DFT results

Y on Ta's site in amorphous Ta50C25N25 (mean over sites) was studied in RPBE on r²SCAN geometries (remark: not checked against measurements; a learned potential made the glass), where its substitutional formation energy referenced to bulk Y and bulk Ta equals 0.60 eV. Si/Ti-terminated TiSi(210) with one Ti atom 0.8 Å below the surface replaced by Sc (lattice parameters b < c < a) was studied in r²SCAN+rVV10 on rescaled rev-vdW-DF2 geometries (remark: the same calculation in rev-vdW-DF2 missed its lab check on pure metals), where its ΔE$_{sub}$ (Sc from Sc(s), Ti to Ti(s)) equals 0.01 eV and its solute segregation energy (zero at the corresponding site 5.1 Å deep, negative where this site is more stable) equals -0.25 eV. Within r²SCAN on HSE06 geometries, As on Ga's site next to a vacancy of Ga in zinc-blende GaAs (F-43m) (charge -2, spin 1/2, about Cs symmetry, nucleus: As with 3 Ga at 2.47 to 2.51 Å and 1 As at 2.54 Å, 4.19 Å from the atom with the most spin, mean of 2 alike) is found to have a C$_Q$(⁷⁵As) of 113 MHz and a local spin population from Voronoi analysis of 0.148 electrons. The band of the antisymmetric C-H stretch of CH3 bonded to N (2 modes per cell) at the reacting site before the step NMe2* → NMe* + CH3* (earlier: NMe2 is adsorbed alone) on bare Mo(110) (1.1 nm² cell) was studied in DFT (PBEsol) (remark: such values missed their lab check in r2SCAN+rVV10), where its intensity-weighted average harmonic wavenumber equals 2964 cm^-1. Within rev-vdW-DF2//r²SCAN+rVV10, BCl3 adsorbed on bare amorphous HfO2 (coverage 0.84 per nm², intact) (remark: not checked against measurements; one small patch, and a learned potential made the glass; at best metastable, as a reacted form is lower in r2SCAN+rVV10) is found to have an E$_{ads}$ (negative for stable adsorption) of -1.97 eV. Within rev-vdW-DF2, a parallel two-layer stack of MgCl$_2$ on ZrS$_2$ during interlayer slip from the AbC AbC state to the AbC BcA state (anion positions in capital letters, lowest plane first, strained to remove the lattice mismatch) (remark: not checked against measurements; this method probably binds layers somewhat too strongly) is found to have an E$_b$ (AbC AbC) of 14.72 meV Å⁻², an E$_b$ for sliding from AbC AbC stacking of 16.15 meV per unit cell, an area-normalised sliding barrier from the AbC AbC stacking of 1.400 meV Å⁻² and a sliding barrier relative to AbC BcA stacking of 6.03 meV per unit cell. The ($\mathrm{P_{Si}}$–$\mathrm{Va_{Ge}}$) defect complex in zincblende SiGe (F$\bar{4}$3m, No. 216) (ordered alloy, total magnetic moment 0 μB for q = -1 and 1 μB for q = -2) was studied in hybrid DFT (HSE06) (remark: the same atoms are lower as another defect; such barriers missed their lab check, and real ones can be far lower), where its classical barrier for electron capture at charge state -1 (configuration-coordinate diagram) equals 0.01 eV, its Marcus-theory energy barrier to electron capture, initial charge -1 equals 0.01 eV and its ΔE$_b$ for h⁺ capture (Marcus), initial charge state -2 equals 1.60 eV. Me-amd loss from adsorbed Al(Me-amd)(C$_2$H$_5$)$_2$ on Al-terminated Ni$_2$Al$_3$(10$\bar{1}$1), giving adsorbed Al(C$_2$H$_5$)$_2$ and adsorbed Me-amd (Me-amd: N,N'-dimethylacetamidinate) was studied in optB88-vdW//rev-vdW-DF2 (remark: this method puts whole depositions too far uphill), where its energy of reaction with all species adsorbed separately equals -0.06 eV. Within r²SCAN+rVV10, Sr-site co-doped Ruddlesden-Popper Sr$_4$Ti$_3$O$_{10}$ (2 La + 2 Na per 2-formula-unit cell) (lowest arrangement found, stress-free, space group Pc) (remark: not checked against measurements; the Ruddlesden-Popper cell can't hold tilts that may lower it; its symmetry isn't settled) is found to have a mean titanium–ligand distance of 1.935 angstrom, a length of the shortest bond to any titanium atom of 1.768 angstrom, a Ti effective coordination number of 5.6, a maximum titanium offset with respect to its site in the ideal structure of 0.25 angstrom and a maximum oxygen offset with respect to its site in the ideal structure of 0.37 angstrom. CHOH* → COH* + H* on Rh(100) was studied in harmonic transition-state theory on rev-vdW-DF2 (remark: this method missed its lab check on barriers), where its log10 of the rate constant of the forward reaction in s⁻¹ at 200 °C equals 11.9, its log10 of the rate constant of the forward reaction in s⁻¹ at 300 °C equals 12.1, its log10 of the rate constant of the forward reaction in s⁻¹ at 400 °C equals 12.2 and its log10 of the backward rate constant in site⁻¹ s⁻¹ at 300 °C and unit coverages equals 3.8. Within PBEsol with a finer k-mesh on r²SCAN+rVV10 geometries, a ferroelectric o-phase (Pca21) ZrO$_2$ (001) layer between two grounded Mo (110) contacts (8 cation planes thick, bcc Mo strained to fit the film, abrupt single-domain model, polarization counted from cubic fluorite, with 1/2 O removed and 1/2 F added for each outermost cation at its top interface, at the top electrode) (remark: the same calculation in r2SCAN+rVV10 missed its lab check; includes any change in the interface's bonding) is found to have a switching-induced shift of the electron injection barrier (P away from minus toward the electrode) of -0.20 eV. cubic SrTiO$_3$ (Pm-3m) with W/(W+Ti) = 6.25% (1.0×10²¹ cm⁻³) (periodic charge-neutral doping, pristine r2SCAN lattice constants, SOC not included) was studied in LAK on r²SCAN geometries (remark: not checked against measurements), where its number of conduction electrons per impurity atom equals 2. Ir migration by the vacancy mechanism in NbC (Fm-3m) (on C's site, paired with a vacancy of C) was studied in RPBE on r²SCAN geometries (remark: not checked against measurements; the ideal crystal is unstable in this method), where its vacancy–solute binding energy, positive for attraction equals 0.03 eV. Within scalar-relativistic LDA, a pair of neutral Os and Ir atoms in vacuum (lowest-lying state found, central collision (b = 0), energy in the centre-of-mass frame) (remark: not checked against measurements) is found to have a distance of closest approach r$_0$ at E = 300 eV of 0.997 angstrom, a distance of closest approach r$_0$ at E = 1000 eV of 0.770 angstrom and a distance of closest approach r$_0$ at E = 3000 eV of 0.585 angstrom. The etch step (*Ge)(*GeH)2GeH + HCl(g) → (*GeH)2GeHCl + *GeH (HCl breaking the Ge-Ge back bond) on Ge(110) with a monolayer of H (one on each outermost Ge atom) (simulation cell of 1.36 nm²) was studied in r²SCAN+rVV10, where its equilibrium length of the product's new Ge-Cl bond equals 2.19 angstrom and its equilibrium length of the product's new Ge-H bond equals 1.54 angstrom. Within DFT (r2SCAN), the ($\mathrm{P_{Si}}$–$\mathrm{P_{Si}}$) defect complex in alpha-quartz SiO$_2$ (total magnetization (μB): 1 for q = -1, 0 for q = -2, metastable minimum for q = -2) (remark: one charge is never the lowest (negative U); it has rearranged away from the named sites; one vibration describes it poorly; such values missed their lab check) is found to have a S (q = -1, from the q = -2 geometry) of 89, an effective phonon energy at charge -1, -1/-2 configuration coordinate of 21 meV, a S (q = -2, from the q = -1 geometry) of 65, an effective phonon energy at charge -2, -1/-2 configuration coordinate of 29 meV and a full width at half maximum of the emission band at 0 K for hole capture at charge -2 of 0.53 eV. The etch step SF6(g) → 2 F (each on 2 Ru) + SF4 (on 1 Ru), where the SF4 is held only through its F, with no bond from its S to the surface (SF6 breaking its S-F bond) on bare ruthenium (10$\bar{1}$0) facet (surface area of 0.92 nm² per cell) was studied in r²SCAN+rVV10 (remark: r2SCAN+rVV10's magnetism here may be an artefact), where its ZPE correction to the transition-state energy (vs. separated reactants) equals -0.11 eV and its ΔZPE of reaction (separated reactants → product) equals -0.16 eV. Within PBEsol ΔSCF on HSE06 geometries, a Hf atom (bonded to 5 O at 1.97 to 2.09 Å; 3.8 Å from the defect's centre; 1.5 Å into the orthorhombic Hf0.5Zr0.5O2 from the interface) at an O vacancy with added N (charge +5; 1.0 Å into the amorphous SiO2 from the interface) in a stack of orthorhombic Hf0.5Zr0.5O2(100) on amorphous SiO2 (remark: atoms' shifts narrowly missed their lab check; one small model of the interface; the alloy is an ordered stand-in; includes a wider rearrangement of the stack; atoms move off their sites; the passivant doesn't stay bonded at the defect; the frozen core made Hf's shifts 21% too large in test molecules) is found to have a Hf 4f chemical shift relative to the same atom in the absence of the defect of 0.99 eV, an initial-state component of the Hf 4f CLS vs. the same atom in the defect-free cell of 1.03 eV and a final-state component of the Hf 4f CLS vs. the same atom in the defect-free cell of -0.04 eV. The band of the antisymmetric Ti-N stretch of N bonded to Hf and five Ti (one mode per cell) at the reacting site after the step HfCl4 → HfCl3* + Cl* on bare TiN(100) (1.2 nm² cell) was studied in r²SCAN+rVV10 (remark: such values missed their lab check in r2SCAN+rVV10; the product may have lower forms), where its harmonic wavenumber equals 491 cm^-1. Within ωB97M-V/SMD//B3LYP-D4, the aqueous cleavage of the Ti-O bond of Ti(OH)F2-OTi(OH)3 (a cluster model of TiO2) by HF with H3O⁺ (3 further explicit waters, etchant at 1 mol/L, its parts already together, a path on which the metal first binds the new group) (remark: this method missed its lab check; the metal has fewer neighbors than in many solids, so may react far more easily than its film; the metal may hold too few waters; ωB97M-V's barriers on metals are below measured ones; forms with a further bridge, which can be much lower, were left out) is found to have a gas-phase electronic contribution to the activation free energy at 25 °C of 76.5 kJ/mol, a solvation part of ΔG$_{act}$ (continuum model, T = 25 °C) of -14.4 kJ/mol, a ZPE contribution to ΔG‡ at 25 °C of -5.8 kJ/mol, a thermal enthalpy part of the Gibbs energy barrier at 25 °C of -1.3 kJ/mol and an activation entropy term −TΔS‡ at 25 °C of 1.9 kJ/mol. Within r²SCAN+rVV10 on r²SCAN geometries, Rh_i in a-SiBCN:H (8% H) (averaged over the lowest-energy site in each cell) (remark: not checked against measurements; the glass is a bond-switching model; the guest binds to a flaw of the glass in some cells; charge or spin leaves the guest in some cells; an electronic state is unsure) is found to have a trap level E$_t$ − E$_v$ (+/-) of 1.29 eV. One impact of a neutral 15 eV Ar atom on monolayer WSe$_2$ (at normal incidence, trajectory 0.51 Å from the outermost Se and 1.48 Å from W lying 1.7 Å below the top, 0 K substrate, depths referenced to the uppermost host atom, positive downward, negative above it) was studied in r²SCAN molecular dynamics (remark: one trajectory, not a mean), where its kinetic energy of the projectile at t = 56.8 fs equals 3.73 eV, its kinetic energy of the projectile at t = 71.9 fs equals 4.02 eV, its kinetic energy of the projectile at t = 86.4 fs equals 4.35 eV, its kinetic energy of the projectile at t = 100.4 fs equals 4.48 eV and its kinetic energy of the projectile at t = 114.4 fs equals 4.51 eV. Within r²SCAN + a Boltzmann size-effect model, LuCu$_2$ (Imma, No. 74) ((110) single crystal, transport along [1$\bar{1}$1], fully diffuse surface scattering (p = 0)) (remark: not checked against measurements; its bulk resistivity comes from a calculation that missed its lab check) is found to have a resistivity of a 5 nm wide square wire at 295 K of 52.4 μΩ·cm, a resistivity of a 10 nm wide square wire at 295 K of 37.1 μΩ·cm and a resistivity of a 20 nm wide square wire at 295 K of 29.4 μΩ·cm. The band of the antisymmetric Si-N stretch of NH2 bonded to two Si (one mode per cell) at the reacting site after the step N-MoCl4* + NH3 → N-MoCl3(NH2)* + HCl (earlier: MoCl5 binds at N-H and loses Cl as HCl; one surface proton had also moved) on (0001)-oriented β-Si$_3$N$_4$ with 6.0 NH$_2$ and 6.0 NH surface species per nm² (in-plane cell area of 1.5 nm²) was studied in rev-vdW-DF2 (remark: the product may have lower forms), where its avg. bond length (stretching bonds) equals 1.829 angstrom. Within hybrid DFT (HSE06), the point defect $\mathrm{Sn_{Bi}}$ in α-Bi$_2$Te$_3$ (remark: a further charge may be stable; this method missed its lab check) is found to have a highest stable charge q of 0.00 e and a lowest stable charge state of -1 e. layered hexagonal (held flat) ZnO with Ca on 25% of the cation sites (clamped to the wurtzite phase's (0001) plane at +3% biaxial strain, one quasi-random Zn36Ca12O48 cell) was studied in HSE06 on r²SCAN+rVV10 geometries (remark: this method missed its lab check), where its calculated energy band gap (counting any defect levels) equals 3.26 eV. The reaction Zn-O + CH3OH → Zn-OCH3 + H-O of one molecule with one Zn-O bond in amorphous Zn$_2$SiO$_4$ network (one representative site: d(Zn–O) = 2.11 Å, attacked Zn neighbors 4 O, leaving O neighbors 1 Si + 3 Zn, ∠Zn–O–X = 83°, 85°, 125° from this bond) was studied in r²SCAN+rVV10 (remark: a learned potential made the glass; other bonds change too; a higher saddle may lie on the way), where its zero-point correction to E$_{TS}$, with the free gas and the empty glass as reference equals 0.01 eV. ZnSe:Na (F-43m, N_Na = 3.4×10²⁰ cm⁻³, 1.56% of Zn sites) (periodic charge-neutral doping, pristine r2SCAN lattice constants, SOC not included) was studied in LAK on r²SCAN geometries (remark: not checked against measurements), where its height of the valence-band maximum (VBM) above the Fermi energy equals 0.079 eV and its CBM position above E$_F$ equals 2.395 eV. The point defect $\mathrm{Fe_{i}}$ in Ti$_3$SiC$_2$ (P6$_3$/mmc, No. 194) was studied in RPBE on r²SCAN geometries, where its atomic magnetic moment of iron equals 0.97 Bohr magnetons. Within DFT (r2SCAN), the point defect $\mathrm{Si_{Y}}$ in cubic Y$_2$O$_3$ (on Y bonded to 6 O at 2.28 Å on average, magnetization 0 μB per cell at charge -1 and 1 μB per cell at charge -2, not the lowest-energy form at charge -2) (remark: it has rearranged away from the named sites; one charge would lose its carrier to a band; from an extrapolated curve; such values missed their lab check) is found to have a lattice relaxation energy in charge state -2, starting from the relaxed structure of charge state -1 of 1.01 eV and a S (q = -2, from the q = -1 geometry) of 28. Within LAK on r²SCAN geometries, a Ga atom (neighbours O at 1.85, 1.89 and 1.93 Å; H at 1.55 Å; nearest metal Zn at 3.10 Å; 1.55 Å from the defect) at an O vacancy holding two H (charge 0; as two H on metals; the missing O was bonded to 2 Ga and 1 Zn; nearest metals Ga at 1.8 Å, Ga at 2.4 Å, Zn at 2.6 Å, Ga at 3.0 Å and Ga at 3.6 Å) in a-In–Ga–Zn–O with cation ratio In:Ga:Zn = 1:4:1 (remark: such values missed their lab check; a learned potential made the glass; includes a lasting rearrangement of the glass) is found to have a C_Q(⁷¹Ga) of -28.7 MHz and an asymmetry η$_Q$ of the quadrupole coupling tensor of 0.46. Within DFT (PBEsol), an α-In2Se3-type monolayer of Al2SSe2 (S-Al-Se-Al-Se from the bottom) (the polar form is the one with its fourfold metal below, uniform polarization reversal at fixed lattice) (remark: not checked against measurements) is found to have a barrier for switching out of the polar form of 99.07 meV per 5-atom cell and a backward polarization reversal barrier from the reversed form of 44.56 meV per 5-atom cell.